| Compound | Space group | Functional | Logarithmic volume derivative of the magnetic moment | Bulk modulus [GPa] |
|---|---|---|---|---|
| Au₃Pd₈ | C2/m | DFT-r2SCAN | 2.42 | 174 |